Compound & Space group & System & Theory & Remark & Result \\
\hline
a single W adatom at a B step (with a triangular microfacet) of Zr(0001) & - & - & GGA-PBEsol & the adatom is metastable, as it's lower once it enters or rearranges the surface & distance to the closest Zr atom at the foot of the step 2.54 Å; magnitude of the Hirshfeld spin moment at the step's foot 0.00 μ_B \\
prereaction complex for gas-phase formation of Mo(PH2)Cl3 and HCl from MoCl4 and PH3 by protonolysis & - & triplet & ωB97X-D3(BJ) & - & r(H–Cl) for the bond made in the reaction 3.44 Å; Mayer bond order of the H–Cl bond formed in the reaction 0.00 \\
AlN(0001), with three F for every four top Al atoms & - & surface Al atom (bonded to 3 N, and to N of the adsorbate; 1.6 Å below the adsorbate-free surface's top heavy atom; one of 2 alike) beside intact adsorbed Hf(NMe2)4, coverage 1.00 per nm² & r2SCAN on r2SCAN+rVV10 geometries & the slab has an unscreened polarization field; partly dissociated, with a bond stretched by over 18%; a bond of the surface opens & ground-state Bader charge of Al 2.40 e; final-state partial charge on Al from Bader analysis, including the charge of the core hole 2.60 e \\
HfZrO4 & Pc & W on Hf's site next to a vacancy of Zr, polar orthorhombic phase, Hf and Zr in alternate (001) planes, charge -3, spin 1/2, about C1 symmetry, nucleus: O with 1 W at 1.77 Å and 1 Zr at 2.20 Å, 1.77 Å from the atom with the most spin & PBEsol on HSE06 geometries & - & ¹⁷O A_iso 0.91 MHz; anisotropic ¹⁷O hyperfine coupling constant b (A∥ = a + 2b) -2.40 MHz; e²qQ/h for ¹⁷O 1.20 MHz; Voronoi atomic spin population ρ -0.006 electrons \\
OH-terminated 4H-SiC(0001) with one OH per surface Si & - & reaction O-H* + Si2Cl6 → O-Si(SiCl3)Cl2* + HCl (first ligand exchange; SiCl3 = trichlorosilyl), 0.98 nm² cell & r2SCAN+rVV10 & not checked against measurements; on the hexagonally stacked one of this polytype's two terraces & reactant adsorption energy (negative if bound) -0.53 eV; energy of the separated products relative to the separated reactants -0.16 eV; E_rxn at the preferred site among those considered (non-interacting reactants to non-interacting products) -0.29 eV; energy of reaction with all products still adsorbed, relative to the isolated reactants -0.41 eV; gaseous product desorption energy 0.25 eV \\
Si2H6 decomposition (Si2H6* → 2 SiH3*) on Si-terminated Mo3Si(110) predosed with 3.0 CO per nm² & - & 1.35 nm² cell & RPBE//rev-vdW-DF2 & an adsorbate has partly split & activation energy from the adsorbed reactant 0.10 eV \\
amorphous indium zinc oxide with an atomic In:Zn ratio of 1:2 & - & O atom (bonded to 2 In and 2 Zn; 3.36 Å from the defect) at an O vacancy holding two H (charge +2; as one H on metal and a hydroxyl; the missing O was bonded to 2 In and 1 Zn; nearest metals Zn at 1.9 Å, In at 2.0 Å, In at 2.0 Å, In at 3.2 Å and Zn at 3.9 Å) & HSE06 on r2SCAN geometries & such values missed their lab check; a learned potential made the glass & ¹⁷O quadrupolar coupling constant C_Q 1.81 MHz \\
Al & Fm-3m & randomly placed Sn atoms on Al sites, 25.0 per 100 lattice sites, atoms at rest, averaged over directions & r2SCAN + Kubo-Greenwood on PBEsol geometries & the lattice partly rebuilt itself on relaxing; a cell changed shape, which a film might not allow & ρ_res 20.0 μΩ cm; residual resistivity per unit defect concentration 0.80 μΩ cm per % of sites \\
hydroxylated α-Al2O3(0001), with 15.3 bridging OH per nm² & - & reaction O-H* + O-Ti(OH)3* → (O)2Ti(OH)2* + H2O (condensation; following O-H* + TiCl4 → O-TiCl3* + HCl and then O-TiCl3* + H2O → O-TiCl2(OH)* + HCl and then O-TiCl2(OH)* + H2O → O-TiCl(OH)2* + HCl and then O-TiCl(OH)2* + H2O → O-Ti(OH)3* + HCl; the grafted Ti is bonded to one O and two OH of the surface), 1.37 nm² cell & r2SCAN+rVV10 & - & highest occupied level of the slab relative to the vacuum level after the reaction and removal of any gaseous product -6.12 eV; position of the reacted slab's lowest empty electronic state relative to E_vac after release of any product gas -1.75 eV; outward dipole of the supercell after the reaction and removal of any gaseous by-product, minus that of the pre-reaction surface -0.11 e Å \\
freestanding (111)-oriented cubic Fm-3m HfO2 thin film with a thickness of 5 cation layers & - & with 1 HF taken up on each face per 44 Å² cell & one-shot HSE06 on r2SCAN+rVV10 orbitals and geometries & not checked against measurements; the film left that phase as it relaxed, and what it became depends on the search; the bare film was held to its symmetry & mean HF uptake energy per molecule, relative to the adsorbate-free film (negative if downhill) -2.544 eV \\
bixbyite indium oxide & No. 206 & F–vacancy complex (F_i–V_In), on the In site with 6 O neighbours at a mean 2.19 Å, net spin 2 μB at charge 0 and 1 μB at charge -1 & HSE06 hybrid DFT & the same atoms are lower as another defect; one charge is never the lowest (negative U); the host also self-traps holes; such energies were too low in their lab check & classical (Franck-Condon) emission energy for radiative hole capture at charge -1 0.67 eV \\
B-O bond-breaking reaction in wet etching of borosilicate glass (modeled as a B(OH)2-OSi(OH)3 cluster) by aqueous H3PO4 & - & 4 further explicit waters, etchant at 1 mol/L, associative path & ωB97M-V/SMD//B3LYP-D4 & this method missed its lab check & gas-phase electronic component of the free-energy barrier at 25 °C -74.2 kJ/mol; implicit solvation term in ΔG‡ (25 °C) 54.7 kJ/mol; zero-point correction to the Gibbs free energy barrier at 25 °C 9.7 kJ/mol; finite-temperature enthalpy correction to the Gibbs free energy barrier (without ZPVE) at 25 °C -3.3 kJ/mol; entropy term (-TΔS) of the free energy barrier at 25 °C 64.7 kJ/mol \\
zinc-blende gallium arsenide & - & Ir replacing Ga, neutral & GGA-PBEsol & rough, as its electronic state depends on the k-points & iridium–arsenic distance for the 4 closest arsenic neighbors 2.36 Å \\
amorphous Ga-Zn oxide (Ga:Zn = 1:1) & - & Zn atom (bonded to 4 O; 3.54 Å from the defect) at an O vacancy holding two H (charge 0; as two H on metals; the missing O was bonded to 2 Ga and 1 Zn; nearest metals Ga at 1.7 Å, Ga at 2.0 Å, Zn at 2.4 Å, Zn at 3.0 Å and Zn at 3.3 Å) & r2SCAN meta-GGA & such values missed their lab check; a learned potential made the glass & ⁶⁷Zn NQCC (C_Q) 25.1 MHz; quadrupolar asymmetry 0.56 \\
interstitial O in amorphous InGaZnO4 of low density (5.24 g/cm³) & - & - & r2SCAN meta-GGA & a learned potential made the glass; not checked against measurements; it may sooner change its charge at some sites; a lower hop is often missed; the sites that gave a value needn't be typical & standard deviation over sites of the lowest single-hop barrier (charge -2, the spare oxide ion moves on) 0.39 eV \\
surface reaction N2O* → NO* + N* on the (0001) face of ruthenium at an initial methylcyclopentadienyl (MeCp) coverage of 1.9 nm⁻² & - & 1.59 nm² cell & rev-vdW-DF2 & not checked against measurements & reaction energy E_rxn, non-interacting separate adsorbates -2.18 eV \\
ditantalum nitride & No. 162 & vacancy-assisted In migration, on Ta's site, paired with a vacancy of Ta & r2SCAN meta-GGA & this method missed its lab check & Q at fixed vacancy concentration 3.53 eV \\
*CH3OH → *CH3O + *H on C6H6*-precovered Mo(321), 1.2 C6H6* nm⁻² & - & 1.67 nm² cell & RPBE//rev-vdW-DF2 & - & activation energy from the adsorbed reactant 0.49 eV; reverse barrier referenced to the products adsorbed separately 2.21 eV \\
aqueous TaO(OH)2-OTaO(OH)2 + HF reaction (Ta–O cleavage, Ta2O5 cluster model) & - & 1 further explicit water, etchant at 1 mol/L, a path on which the metal first binds the new group & ωB97M-V/SMD//B3LYP-D4 & this method missed its lab check; includes the metal's uptake of water; the metal may hold too few waters; forms with a further bridge, which can be much lower, were left out & ΔG(separated reactants → reactant complex) at 25 °C -13.4 kJ/mol; ΔG_TS1 referenced to the separate reactants (Ta–F bond making and H transfer, T = 25 °C) 1.3 kJ/mol; Gibbs free energy change from the separated reactants to the bond-intact intermediate bearing a new non-water ligand on the metal center at 25 °C -74.7 kJ/mol; Gibbs energy of the Ta–O cleavage transition state (TS2) at 25 °C measured from the reactants at infinite separation -16.4 kJ/mol; Gibbs free energy of the product complex relative to the separated reactants at 25 °C -17.9 kJ/mol \\
amorphous indium gallium oxide with an atomic In:Ga ratio of 2:1 & - & O atom (neighbours In at 2.10 Å (which has 6 O), In at 2.18 Å (6 O), In at 2.20 Å (4 O), In at 2.22 Å (6 O); 2.53 Å from the defect) at interstitial H (charge -1; as H on metal; nearest metals In at 1.8 Å, In at 2.3 Å, Ga at 2.5 Å, In at 3.2 Å and Ga at 3.5 Å) & HSE06 on r2SCAN geometries & such values missed their lab check; a learned potential made the glass; usually not the lowest form at this charge & ¹⁷O quadrupolar coupling constant C_Q -1.76 MHz; quadrupolar asymmetry 0.48 \\
a bilayer of GaSe-type GaInS2 (S-In-Ga-S from the bottom) on HfSe2 in AbC BaaB stacking & - & sites lettered from the bottom, anions in capitals, strained to a common lattice & HSE06 on r2SCAN+rVV10 geometries & not checked against measurements & VBM at Γ relative to the vacuum level above -5.687 eV; layer-projected weight of the valence band maximum (VBM) on layer 1 from the bottom 100 %; layer-projected weight of the valence band maximum (VBM) on layer 2 from the bottom 0.00 %; conduction band minimum at M relative to the top vacuum level -4.494 eV; projected weight of the lowest-energy conduction band state on layer 1 from the bottom 99 %; projected weight of the lowest-energy conduction band state on layer 2 from the bottom 1 % \\
gaseous WMe6 & - & name: hexamethyltungsten & CCSD(T)//ωB97X-D3(BJ) & not checked against measurements & IP_vert 8.74 eV; adiabatic ionisation energy to the rearranged cation 6.15 eV; EA_ad 1.65 eV; anion vertical electron detachment energy (VEDE) 1.77 eV \\
an O vacancy with added NH near the interface of amorphous Al2O3 on β-Ga2O3(-201) & - & 1.1 Å into the β-Ga2O3 from interface 1 & HISS & one site in one model; not checked against measurements & passivation reaction energy (negative if exothermic) exchanging atoms with N2 molecules and H2 molecules (Fermi level at mid-gap of β-Ga2O3) -1.19 eV; passivation reaction energy (negative if exothermic) from NH3, releasing H2 (Fermi level at mid-gap of β-Ga2O3) 0.03 eV \\
bare SnO2(110) in the rutile structure & - & ordered monolayer of the thiol C11H24S (R-SH → RS* + H*, R = undecyl, H* on a surface anion), 3.11 molecules per nm², 2 per cell & r2SCAN+rVV10 on rev-vdW-DF2 geometries & this kind of calculation missed its lab check; sensitive to the slab's thickness; such changes were mostly too negative & work function shift ΔΦ on coating (vacuum-level step, excluding band bending) -1.38 eV \\